Calculated properties

- alpha-quartz silicon(IV) oxide (P3_221, trigonal), Hf–S complex (Hf_Si–S_O), in its lowest form at each charge: DD-r²SCAN (remark: the supercell may bias an open shell's anisotropy; not checked against measurements) biaxial strain coefficient of the formation energy ((001) plane, tensile strain positive) in charge state +1, Fermi energy at the valence-band maximum -111 meV/%, strain sensitivity of the defect formation energy under [100] uniaxial tensile stress, signed minimum over orientations (q = +1, Fermi level at VBM) -107 meV/%, upper limit over orientations of the formation energy vs. tensile strain slope, uniaxial stress along [100], charge +1, Fermi energy at the valence band edge 53 meV/%
- α-aluminum(III) oxide, Y–Zr complex (Y_Al–Zr_Al), in its lowest form at each charge: r2SCAN meta-GGA (remark: the supercell may bias an open shell's anisotropy; not checked against measurements) dE_f/dε for biaxial strain in the (001) plane, tension positive, q = 0 -814 meV/%, formation energy change per unit tensile strain under [100] uniaxial stress, defect charge 0 -287 meV/%
- hafnium zirconate (HfZrO4) (Pc, monoclinic), La–vacancy complex (La_Zr–V_O), an ordered alloy, in its lowest form at each charge: HSE06 hybrid DFT (remark: the supercell may bias an open shell's anisotropy; not checked against measurements) dE_f/dε for biaxial strain in the (001) plane, tension positive, q = 0 -140 meV/%, formation energy change per unit tensile strain under [100] uniaxial stress, defect charge 0 -44 meV/%